Compound  Case  Theory  Remark  Result
amorphous InGaZnO4  O atom (neighbours Ga at 1.79 Å (which has 4 O), Zn at 1.90 Å (5 O), Zn at 2.05 Å (5 O)), defect-free, quenched sample 3, 1 eV broadening, energy scale calibrated to ZnO's measured peak  r2SCAN with half a core hole  not checked against measurements; a learned potential made the glass  maximum cross-section σ_max of the 1st of 3 O K-edge absorption peaks 0.91 Mb; O K-edge XANES peak height (absolute cross section, 2nd of 3 peaks) 0.83 Mb; O K-edge XANES peak cross-section (peak 3 of 3) 0.59 Mb
a-InGaZnO (In:Ga:Zn = 3:1:1)  O atom (of a hydroxyl; neighbours Zn at 1.97 Å (which has 4 O), In at 2.20 Å (6 O); H at 0.988 Å; 0.99 Å from the defect) at interstitial H (charge +1; as a hydroxyl; nearest metals Zn at 2.4 Å, In at 2.6 Å, Ga at 2.7 Å, In at 3.1 Å and In at 3.1 Å), 1 eV line broadening, absolute energy scale set by the measured peak of ZnO  r2SCAN with a full core hole  not checked against measurements; a learned potential made the glass  maximum cross-section σ_max of the 1st of 2 O K-edge absorption peaks 0.75 Mb; O K-edge XANES peak height (absolute cross section, 2nd of 2 peaks) 1.29 Mb
a-InGaZnO (In:Ga:Zn = 2:2:1)  O atom (of a hydroxyl; neighbours Zn at 1.99 Å (which has 4 O), In at 2.17 Å (5 O), In at 2.59 Å (6 O); H at 1.010 Å; 1.01 Å from the defect) at interstitial H (charge +1; as a hydroxyl; nearest metals Zn at 2.4 Å, In at 2.6 Å, In at 2.7 Å, Zn at 2.8 Å and Ga at 2.9 Å), 1 eV line broadening, absolute energy scale set by the measured peak of ZnO  LAK with a full core hole on r2SCAN geometries  not checked against measurements; a learned potential made the glass  maximum cross-section σ_max of the 1st of 3 O K-edge absorption peaks 0.77 Mb; O K-edge XANES peak height (absolute cross section, 2nd of 3 peaks) 1.47 Mb; O K-edge XANES peak cross-section (peak 3 of 3) 0.48 Mb
a-In-Zn-O (cation ratio In:Zn = 1:3)  O atom (neighbours Zn at 1.87 Å (which has 3 O), Zn at 2.06 Å (5 O), In at 2.09 Å (5 O), Zn at 2.13 Å (5 O); 2.45 Å from the defect) at an O vacancy (charge +2; the missing O was bonded to 1 In and 3 Zn; nearest metals Zn at 2.0 Å, Zn at 2.3 Å, In at 2.6 Å, Zn at 2.7 Å and Zn at 3.3 Å), 1 eV line broadening, absolute energy scale set by the measured peak of ZnO  r2SCAN with half a core hole  not checked against measurements; a learned potential made the glass  maximum cross-section σ_max of the 1st of 3 O K-edge absorption peaks 1.04 Mb; O K-edge XANES peak height (absolute cross section, 2nd of 3 peaks) 0.78 Mb; O K-edge XANES peak cross-section (peak 3 of 3) 0.51 Mb
amorphous In2O3 (a-In2O3)  O atom (neighbours In at 2.13 Å (which has 5 O), In at 2.24 Å (5 O), In at 2.29 Å (5 O), In at 2.52 Å (6 O); 2.71 Å from the defect) at an O vacancy (charge +2; the missing O was bonded to 3 In; nearest metals In at 2.2 Å, In at 2.4 Å, In at 2.6 Å, In at 3.2 Å and In at 3.6 Å), 1 eV line broadening, absolute energy scale set by the measured peak of ZnO  r2SCAN with a full core hole  not checked against measurements; a learned potential made the glass  maximum cross-section σ_max of the 1st of 4 O K-edge absorption peaks 1.08 Mb; O K-edge XANES peak height (absolute cross section, 2nd of 4 peaks) 0.76 Mb; O K-edge XANES peak cross-section (peak 3 of 4) 0.69 Mb; σ_peak (O K-edge, peak 4 of 4) 0.40 Mb
amorphous Ga2O3 (a-Ga2O3)  mean spectrum of 8 random O atoms, quenched structure 2, no defects, broadening of 1 eV, energy axis shifted so the ZnO peak matches experiment  LAK with a full core hole on r2SCAN geometries  not checked against measurements; a learned potential made the glass  maximum cross-section σ_max of the 1st of 2 O K-edge absorption peaks 1.18 Mb; O K-edge XANES peak height (absolute cross section, 2nd of 2 peaks) 0.78 Mb
a-InGaZnO (In:Ga:Zn = 4:2:3)  O atom (neighbours Ga at 1.89 Å (which has 4 O), Ga at 1.92 Å (5 O), In at 2.29 Å (5 O), In at 2.30 Å (6 O)), quenched structure 1, no defects, broadening of 1 eV, energy axis shifted so the ZnO peak matches experiment  LAK with a full core hole on r2SCAN geometries  not checked against measurements; a learned potential made the glass  maximum cross-section σ_max of the 1st of 3 O K-edge absorption peaks 1.25 Mb; O K-edge XANES peak height (absolute cross section, 2nd of 3 peaks) 0.77 Mb; O K-edge XANES peak cross-section (peak 3 of 3) 0.64 Mb
a-InGaZnO (In:Ga:Zn = 2:1:2)  O atom (neighbours Zn at 1.90 Å (which has 4 O), Zn at 2.05 Å (4 O), In at 2.14 Å (6 O); 2.98 Å from the defect) at an O vacancy (charge +2; the missing O was bonded to 1 In, 1 Ga and 1 Zn; nearest metals Zn at 2.3 Å, Ga at 2.7 Å, In at 3.0 Å, In at 3.1 Å and Ga at 3.4 Å), 1 eV line broadening, absolute energy scale set by the measured peak of ZnO  LAK with a full core hole on r2SCAN geometries  not checked against measurements; a learned potential made the glass  maximum cross-section σ_max of the 1st of 3 O K-edge absorption peaks 0.90 Mb; O K-edge XANES peak height (absolute cross section, 2nd of 3 peaks) 0.76 Mb; O K-edge XANES peak cross-section (peak 3 of 3) 0.39 Mb
a-InGaZnO (In:Ga:Zn = 2:1:1)  O atom (neighbours Zn at 1.94 Å (which has 4 O), In at 2.07 Å (5 O), In at 2.19 Å (6 O), Ga at 2.32 Å (5 O)), quenched structure 1, no defects, broadening of 1 eV, energy axis shifted so the ZnO peak matches experiment  LAK with a full core hole on r2SCAN geometries  not checked against measurements; a learned potential made the glass  maximum cross-section σ_max of the 1st of 3 O K-edge absorption peaks 0.93 Mb; O K-edge XANES peak height (absolute cross section, 2nd of 3 peaks) 0.72 Mb; O K-edge XANES peak cross-section (peak 3 of 3) 0.62 Mb
amorphous In-Ga-Zn oxide (In:Ga:Zn = 1:3:6)  O atom (neighbours Ga at 1.84 Å (which has 4 O), Ga at 1.87 Å (4 O), Zn at 2.01 Å (5 O)), defect-free, quenched sample 1, 1 eV broadening, energy scale calibrated to ZnO's measured peak  r2SCAN with half a core hole  not checked against measurements; a learned potential made the glass  maximum cross-section σ_max of the 1st of 3 O K-edge absorption peaks 0.87 Mb; O K-edge XANES peak height (absolute cross section, 2nd of 3 peaks) 1.21 Mb; O K-edge XANES peak cross-section (peak 3 of 3) 0.59 Mb
a-InGaZnO (In:Ga:Zn = 1:2:1)  O atom (neighbours Ga at 1.92 Å (which has 4 O), Zn at 1.99 Å (4 O), Ga at 2.06 Å (3 O), In at 2.39 Å (6 O); 3.6 Å from the defect) at an O vacancy (charge 0; the missing O was bonded to 3 Ga; nearest metals Ga at 1.6 Å, Ga at 1.8 Å, Ga at 2.4 Å, Zn at 2.7 Å and Ga at 3.5 Å), 1 eV line broadening, absolute energy scale set by the measured peak of ZnO  r2SCAN with a full core hole  not checked against measurements; a learned potential made the glass  maximum cross-section σ_max of the 1st of 2 O K-edge absorption peaks 1.58 Mb; O K-edge XANES peak height (absolute cross section, 2nd of 2 peaks) 0.93 Mb
amorphous In-Ga-Zn oxide (In:Ga:Zn = 5:1:3)  O atom (neighbours In at 2.05 Å (which has 5 O), In at 2.10 Å (6 O), In at 2.12 Å (6 O)), defect-free, quenched sample 3, 1 eV broadening, energy scale calibrated to ZnO's measured peak  r2SCAN with half a core hole  not checked against measurements; a learned potential made the glass  maximum cross-section σ_max of the 1st of 3 O K-edge absorption peaks 0.96 Mb; O K-edge XANES peak height (absolute cross section, 2nd of 3 peaks) 0.89 Mb; O K-edge XANES peak cross-section (peak 3 of 3) 0.80 Mb